With r²SCAN, we obtain for LiTh₂Si₂ in P4/mbm a plasma frequency of 2.75 eV, a rms Fermi velocity of 5.76 ×10⁵ m/s, a resistivity times mean free path of 37.9 ×10⁻¹⁶ Ω m², a lowest plasma frequency of 1.93 eV, a highest plasma frequency of 3.91 eV and a resistivity times mean free path along best axis of 18.5 ×10⁻¹⁶ Ω m². Calculations on PtCu4Au5 in P4/mmm with r²SCAN yield a plasma frequency of 7.11 eV, a rms Fermi velocity of 9.53 ×10⁵ m/s, a resistivity times mean free path of 9.73 ×10⁻¹⁶ Ω m², a lowest plasma frequency of 7.09 eV, a highest plasma frequency of 7.12 eV and a resistivity times mean free path along best axis of 8.94 ×10⁻¹⁶ Ω m². Calculations on MnCoRhGa in F4̄3m with r²SCAN yield a plasma frequency of 3.48 eV, a rms Fermi velocity of 4.94 ×10⁵ m/s and a resistivity times mean free path of 20.6 ×10⁻¹⁶ Ω m². With r²SCAN, we obtain for Mg₄Rh₃Zn in I4/mmm a plasma frequency of 4.98 eV, a rms Fermi velocity of 7.34 ×10⁵ m/s, a resistivity times mean free path of 15.3 ×10⁻¹⁶ Ω m², a lowest plasma frequency of 4.94 eV, a highest plasma frequency of 4.99 eV and a resistivity times mean free path along best axis of 14.5 ×10⁻¹⁶ Ω m². With r²SCAN, we obtain for Zr₅Co₄Ru in P4/mmm a plasma frequency of 4.16 eV, a rms Fermi velocity of 4.66 ×10⁵ m/s, a resistivity times mean free path of 14.3 ×10⁻¹⁶ Ω m², a lowest plasma frequency of 3.51 eV, a highest plasma frequency of 4.45 eV and a resistivity times mean free path along best axis of 12.6 ×10⁻¹⁶ Ω m². Calculations on SrPtN in P42/mmc with r²SCAN yield a plasma frequency of 4.70 eV, a rms Fermi velocity of 7.42 ×10⁵ m/s, a resistivity times mean free path of 16.7 ×10⁻¹⁶ Ω m², a lowest plasma frequency of 1.03 eV, a highest plasma frequency of 5.71 eV and a resistivity times mean free path along best axis of 11.3 ×10⁻¹⁶ Ω m². Calculations on Mn₁₂O₇F₁₇ in P1 with r²SCAN+U yield a plasma frequency of 0.36 eV, a rms Fermi velocity of 0.68 ×10⁵ m/s, a resistivity times mean free path of 286 ×10⁻¹⁶ Ω m², a lowest plasma frequency of 0.22 eV, a highest plasma frequency of 0.49 eV and a resistivity times mean free path along best axis of 175 ×10⁻¹⁶ Ω m². Calculations on Nb₂Pd₈In in C2/m with r²SCAN yield a plasma frequency of 2.77 eV, a rms Fermi velocity of 2.88 ×10⁵ m/s, a resistivity times mean free path of 20.4 ×10⁻¹⁶ Ω m², a lowest plasma frequency of 2.39 eV, a highest plasma frequency of 2.95 eV and a resistivity times mean free path along best axis of 18.2 ×10⁻¹⁶ Ω m². Calculations on L21 Ru₂MnSn with r²SCAN yield a plasma frequency of 3.66 eV, a rms Fermi velocity of 3.50 ×10⁵ m/s and a resistivity times mean free path of 13.9 ×10⁻¹⁶ Ω m². With r²SCAN, we obtain for TiTaNiPt in P4mm a plasma frequency of 4.37 eV, a rms Fermi velocity of 4.59 ×10⁵ m/s, a resistivity times mean free path of 12.7 ×10⁻¹⁶ Ω m², a lowest plasma frequency of 3.19 eV, a highest plasma frequency of 4.85 eV and a resistivity times mean free path along best axis of 10.5 ×10⁻¹⁶ Ω m². With r²SCAN, we obtain for ZrCuIn in P6̄2m a plasma frequency of 1.35 eV, a rms Fermi velocity of 1.82 ×10⁵ m/s, a resistivity times mean free path of 55.5 ×10⁻¹⁶ Ω m², a lowest plasma frequency of 1.30 eV, a highest plasma frequency of 1.45 eV and a resistivity times mean free path along best axis of 55.2 ×10⁻¹⁶ Ω m². With r²SCAN, we obtain for SrPd2Zn2 in I4/mmm a plasma frequency of 4.30 eV, a rms Fermi velocity of 6.37 ×10⁵ m/s, a resistivity times mean free path of 19.2 ×10⁻¹⁶ Ω m², a lowest plasma frequency of 3.53 eV, a highest plasma frequency of 4.64 eV and a resistivity times mean free path along best axis of 17.5 ×10⁻¹⁶ Ω m². Calculations on Mg₃HfPt₂ in Pmc2₁ with r²SCAN yield a plasma frequency of 3.85 eV, a rms Fermi velocity of 4.69 ×10⁵ m/s, a resistivity times mean free path of 16.7 ×10⁻¹⁶ Ω m², a lowest plasma frequency of 2.82 eV, a highest plasma frequency of 4.80 eV and a resistivity times mean free path along best axis of 11.1 ×10⁻¹⁶ Ω m². Calculations on Ta₂CrAl₃ in R3̄m with r²SCAN yield a plasma frequency of 2.56 eV, a rms Fermi velocity of 2.80 ×10⁵ m/s, a resistivity times mean free path of 22.6 ×10⁻¹⁶ Ω m², a lowest plasma frequency of 2.40 eV, a highest plasma frequency of 2.85 eV and a resistivity times mean free path along best axis of 19.7 ×10⁻¹⁶ Ω m². With r²SCAN, we obtain for Ti₂NbAlC in P4/mmm a plasma frequency of 2.13 eV, a rms Fermi velocity of 3.16 ×10⁵ m/s, a resistivity times mean free path of 36.0 ×10⁻¹⁶ Ω m², a lowest plasma frequency of 2.09 eV, a highest plasma frequency of 2.21 eV and a resistivity times mean free path along best axis of 31.6 ×10⁻¹⁶ Ω m². With r²SCAN, we obtain for Ba2AgAu3Ga4 in P-4m2 a plasma frequency of 4.21 eV, a rms Fermi velocity of 5.26 ×10⁵ m/s, a resistivity times mean free path of 16.0 ×10⁻¹⁶ Ω m², a lowest plasma frequency of 3.50 eV, a highest plasma frequency of 4.52 eV and a resistivity times mean free path along best axis of 12.9 ×10⁻¹⁶ Ω m². With r²SCAN, we obtain for Y₂Ga₃Sn in Pmm2 a plasma frequency of 4.23 eV, a rms Fermi velocity of 7.00 ×10⁵ m/s, a resistivity times mean free path of 19.8 ×10⁻¹⁶ Ω m², a lowest plasma frequency of 3.67 eV, a highest plasma frequency of 4.50 eV and a resistivity times mean free path along best axis of 17.7 ×10⁻¹⁶ Ω m². Calculations on Ba₃Ca₂Ag₂ in C2/m with r²SCAN yield a plasma frequency of 2.44 eV, a rms Fermi velocity of 3.13 ×10⁵ m/s, a resistivity times mean free path of 28.1 ×10⁻¹⁶ Ω m², a lowest plasma frequency of 2.39 eV, a highest plasma frequency of 2.51 eV and a resistivity times mean free path along best axis of 25.9 ×10⁻¹⁶ Ω m². With r²SCAN, we obtain for Pd5GaP in P4/mmm a plasma frequency of 3.14 eV, a rms Fermi velocity of 7.05 ×10⁵ m/s, a resistivity times mean free path of 37.0 ×10⁻¹⁶ Ω m², a lowest plasma frequency of 2.96 eV, a highest plasma frequency of 3.47 eV and a resistivity times mean free path along best axis of 29.0 ×10⁻¹⁶ Ω m². With r²SCAN, we obtain for ScMg₄Ag in P4/mmm a plasma frequency of 4.86 eV, a rms Fermi velocity of 5.98 ×10⁵ m/s, a resistivity times mean free path of 13.4 ×10⁻¹⁶ Ω m², a lowest plasma frequency of 3.60 eV, a highest plasma frequency of 5.38 eV and a resistivity times mean free path along best axis of 11.2 ×10⁻¹⁶ Ω m². Calculations on Sr₂AuZn₄Ge₃ in P4̄m2 with r²SCAN yield a plasma frequency of 4.38 eV, a rms Fermi velocity of 7.30 ×10⁵ m/s, a resistivity times mean free path of 19.9 ×10⁻¹⁶ Ω m², a lowest plasma frequency of 2.77 eV, a highest plasma frequency of 5.00 eV and a resistivity times mean free path along best axis of 15.4 ×10⁻¹⁶ Ω m². Calculations on Ti12Sn3Sb in Pmmm with r²SCAN yield a plasma frequency of 2.52 eV, a rms Fermi velocity of 2.37 ×10⁵ m/s, a resistivity times mean free path of 20.7 ×10⁻¹⁶ Ω m², a lowest plasma frequency of 2.45 eV, a highest plasma frequency of 2.58 eV and a resistivity times mean free path along best axis of 19.3 ×10⁻¹⁶ Ω m². Calculations on La₂IrCuGe₄ in Amm2 with r²SCAN yield a plasma frequency of 3.44 eV, a rms Fermi velocity of 5.27 ×10⁵ m/s, a resistivity times mean free path of 23.5 ×10⁻¹⁶ Ω m², a lowest plasma frequency of 2.03 eV, a highest plasma frequency of 3.99 eV and a resistivity times mean free path along best axis of 18.1 ×10⁻¹⁶ Ω m². Calculations on Zr3NiIr2Zn2Al in Amm2 with r²SCAN yield a plasma frequency of 3.65 eV, a rms Fermi velocity of 3.35 ×10⁵ m/s, a resistivity times mean free path of 14.5 ×10⁻¹⁶ Ω m², a lowest plasma frequency of 2.56 eV, a highest plasma frequency of 5.14 eV and a resistivity times mean free path along best axis of 8.24 ×10⁻¹⁶ Ω m².